Simulation summary

We ran PBEsol on YScRhPt (space group P4mm) and found that its formation energy is -1.03 eV/atom.

When Mo₄WS₄Se₆ (space group Cm, #8) is calculated with N12 (remark: doubtful: it includes the strain energy of another functional's geometry), the formation energy is -0.77 eV/atom.

When SrMo3W3S8 (space group P1) is calculated with PBEsol, the formation energy is -0.90 eV/atom.

We ran SOGGA on Ga₄KRb₃H₄ (space group Pm, #6) and found that its formation energy is -0.15 eV/atom.

We ran PBEsol on IrLaGe₂ (space group Cmcm, #63) and found that its formation energy is -0.84 eV/atom.

We ran HSE06 on Ga₂Hf₆N (space group Fm3̄m, #225) (remark: doubtful: it includes the strain energy of another functional's geometry) and found that its formation energy is -0.60 eV/atom.

We ran revTPSS on Mg₂SeS₅ (space group C2/c, #15) (remark: doubtful: it includes the strain energy of another functional's geometry) and found that its formation energy is -0.51 eV/atom.

We ran SevenNet-0 (machine-learned potential) on ZnCdMgO₃ (space group C2/m, #12) and found that its formation energy is -1.66 eV/atom.

When SnCuAg (space group I4/mmm, #139) is calculated with r2SCAN (remark: doubtful: it includes the strain energy of another functional's geometry), the formation energy is 0.09 eV/atom.

We ran HSE06 on ZnFe₄Hf₅ (space group P4/mmm, #123) (remark: doubtful: it includes the strain energy of another functional's geometry) and found that its formation energy is 0.05 eV/atom.

When Al₂C (space group P6₃/mmc, #194) is calculated with rVV10 (remark: doubtful: it includes the strain energy of another functional's geometry), the formation energy is -0.04 eV/atom.

When NiRu₂Mo₃ (space group P6̄m2, #187) is calculated with r2SCAN+rVV10, the formation energy is 0.13 eV/atom.

We ran PBEsol on Cu₂LiSi (space group Fm3̄m, #225) and found that its formation energy is -0.25 eV/atom.

When Mg₆STe₅ (space group C2/m, #12) is calculated with PBEsol, the formation energy is -0.90 eV/atom.

When Sn₃TaS₆Se₂ (space group Pm, #6) is calculated with HSE06+D3(BJ) (remark: doubtful: it includes the strain energy of another functional's geometry), the formation energy is -0.67 eV/atom.

We ran rSCAN on PdF₄ (palladium(IV) fluoride) (space group I4₁md, #109) (remark: doubtful: it includes the strain energy of another functional's geometry) and found that its formation energy is -1.32 eV/atom.

We ran LAK on BiInO₃ (bismuth indate) (space group Pnma, #62) (remark: doubtful: it includes the strain energy of another functional's geometry) and found that its formation energy is -1.66 eV/atom.

We ran r2SCAN on ZrAuGa (space group Pnma) and found that its formation energy is -0.67 eV/atom.

We ran r2SCAN+rVV10 on RuMnNbTi (space group P4mm, #99) and found that its formation energy is -0.39 eV/atom.

When Ta6WMo5 (space group Immm) is calculated with HSE06 (remark: doubtful: it includes the strain energy of another functional's geometry), the formation energy is -0.19 eV/atom.

We ran HSE06 on AlGa₃Sc₂N₆ (space group Cmmm, #65) and found that its formation energy is -0.89 eV/atom.

We ran rVV10 on Sb₄AsTe₇ (space group P3̄m1, #164) and found that its formation energy is -0.06 eV/atom.

We ran r2SCAN on InNi₂Zr₂ (space group Cmmm, #65) and found that its formation energy is -0.52 eV/atom.

We ran MACE-MPA-0 (machine-learned potential) on LiMgWPd9 (space group I4/mmm) and found that its formation energy is -0.30 eV/atom.